Calculated properties

Compound; Symmetry; Theory; Result
Ac2NpPuN6; P21/c, No. 14; DFT-r2SCAN; "neptunium site moment -1.05 Bohr magnetons; plutonium site moment 2.05 Bohr magnetons"
Ca2Ir3CuSn4; P-4m2, No. 115; DFT-r2SCAN; DOS(EF) 0.56 per eV per atom